With vdW-DF-cx, we obtain for IrNi3Se8 (space group P-3m1) a density of electronic states g(E) within roughly 0.4 eV on either side of the Fermi level of 0.462 states/eV per atom.

With DFT (r2SCAN), we obtain for a neutral H interstitial defect in PtPd3In4 (space group R-3m, no. 166) (32-atom cell) a density of electronic states g(E) within roughly 0.4 eV on either side of the Fermi level of 0.316 states/eV per atom.

With DFT (r2SCAN), we obtain for a Ti-on-Zr substitution in ZrCoSi (space group Pnma, no. 62) (1 in 8) a density of electronic states g(E) within roughly 0.4 eV on either side of the Fermi level of 0.661 states/eV per atom.

Calculations on an Ag-on-Pd substitution in Mg4Pd3 (space group R-3, no. 148) (1 in 12) with DFT (LDA) (remark: doubtful) yield a density of electronic states g(E) within roughly 0.4 eV on either side of the Fermi level of 0.379 states/eV per atom.

With r2SCAN+SOC, we obtain for Y5Ge3 (space group P63/mcm) a density of electronic states g(E) within roughly 0.4 eV on either side of the Fermi level of 0.528 states/eV per atom.

With HISS, we obtain for a Rb-on-Ba substitution in BaAuGe (space group P6_3/mmc, no. 194) (25% Rb) a density of electronic states g(E) within roughly 0.4 eV on either side of the Fermi level of 0.612 states/eV per atom.

With HSE12, we obtain for MnFe2Co8Ni (space group Cmm2) a density of electronic states g(E) within roughly 0.4 eV on either side of the Fermi level of 0.195 states/eV per atom, a spin polarisation of the electronic states near the Fermi level of -7.98 % and a maximum site-projected spin moment of 3.780 Bohr magnetons.

With r2SCAN+rVV10, we obtain for a neutral Ni-on-Fe antisite in Fe2Pt3Ni3 (space group Pmmm) (32-atom cell) a density of electronic states g(E) within roughly 0.4 eV on either side of the Fermi level of 0.654 states/eV per atom, a spin polarisation of the electronic states near the Fermi level of -58.68 %, a total magnetic moment per cell of 39.12 Bohr magnetons and a maximum site-projected spin moment of 3.430 Bohr magnetons.

With HSE12s, we obtain for a Ta-on-Sc substitution in Sc2Pd4ZnIn (space group R-3m, no. 166) (1 in 8) a density of electronic states g(E) within roughly 0.4 eV on either side of the Fermi level of 0.429 states/eV per atom.

Calculations on Rh5Co7 (space group P3m1, no. 156) with hybrid DFT (HSE06) (remark: doubtful: the run may have ended in a false, metastable or unconverged electronic or spin state) yield a density of electronic states g(E) within roughly 0.4 eV on either side of the Fermi level of 0.452 states/eV per atom and a spin polarisation of the electronic states near the Fermi level of -23.67 %.

With DFT (LDA), we obtain for a neutral vacant P site (next to 6 Ir and 3 Mg) in MgIrP (space group P31m, no. 157) (27-atom cell) a density of electronic states g(E) within roughly 0.4 eV on either side of the Fermi level of 0.266 states/eV per atom.

Calculations on antimony monophosphide (SbP) (space group P-1, no. 2) with r2SCAN+rVV10 yield a density of electronic states g(E) within roughly 0.4 eV on either side of the Fermi level of 0.194 states/eV per atom.

Calculations on TaNbRu4Co2 (space group P4/mmm) with r2SCAN+rVV10 yield a density of electronic states g(E) within roughly 0.4 eV on either side of the Fermi level of 1.004 states/eV per atom.

With hybrid DFT (HSE06), we obtain for a Zn-on-Al substitution in copper aluminum selenide (CuAlSe2) (space group R3m, no. 160) (1 in 7) a density of electronic states g(E) within roughly 0.4 eV on either side of the Fermi level of 0.140 states/eV per atom.

With DFT (r2SCAN), we obtain for yttrium tetraboride (YB4) (space group P4/mbm, no. 127) a density of electronic states g(E) within roughly 0.4 eV on either side of the Fermi level of 0.105 states/eV per atom.

Calculations on a neutral vacant C site (next to 6 Hf) in Hf3ZrC2N2 (space group R3m, no. 160) (32-atom cell) with DFT (r2SCAN) yield a density of electronic states g(E) within roughly 0.4 eV on either side of the Fermi level of 0.239 states/eV per atom.